Simulation summary

Q: What does r2SCAN give for Se5S (space group C2)?
A: The atomic volume is 29.0 Å³/atom.

Q: What does HSE06 give for RhAg2TlO4 (space group P-31m)?
A: The atomic volume is 14.3 Å³/atom.

Task: estimate the r2SCAN result for ZnHg3S4 (space group I-42m).
Answer: atomic volume 24.2 Å³/atom

Q: What does r2SCAN+rVV10 give for K2BaHgSb2 (space group Pmc21)?
A: The atomic volume is 35.0 Å³/atom.

Task: estimate the r2SCAN result for ZrHf3C4 (space group Cmmm).
Answer: atomic volume 12.6 Å³/atom

Task: estimate the r2SCAN result for HgSrK2SbAs (space group Pmc21).
Answer: atomic volume 32.4 Å³/atom

Task: estimate the r2SCAN result for In5AgRh4 (space group P4/m) (no spin).
Answer: atomic volume 17.2 Å³/atom

Task: estimate the r2SCAN result for Mg6Ga2N (space group P4/mmm).
Answer: atomic volume 17.4 Å³/atom